DFT results

transition-state theory on HSE06-D3(BJ)//r2SCAN+rVV10 run on amorphous HfO₂ with 6.7×10¹⁴ OH/cm², reaction CoCp(CO)2 → Co(C5H5)(CO)* + CO (CoCp(CO)2 = dicarbonyl(cyclopentadienyl)cobalt), 1.19 nm² surface unit cell, gas-phase pressure of 10 Pa (remark: not checked against measurements; one patch of a glass that a learned potential made; other bonds change too) finished: −kB d ln k_des/d(1/T) of the gaseous product at 250 °C = 0.18 eV, 250 °C desorption rate constant of the gaseous product, as log10(k/s⁻¹) = 12.9
transition-state theory on ωB97M-V//r2SCAN+rVV10 run on SiOCH model surface of methylated a-SiO₂ (2.8 Si-CH₃/nm², 1.4 OH/nm²), reaction O-H* + Si(NCO)4 → O-Si(NCO)3* + HNCO, 1.45 nm² surface unit cell, gas-phase pressure of 10 Pa (remark: not checked against measurements; one patch of a glass that a learned potential made; the slab may have a lower form) finished: −kB d ln k_des/d(1/T) of the gaseous product at 250 °C = 0.38 eV, 250 °C desorption rate constant of the gaseous product, as log10(k/s⁻¹) = 11.6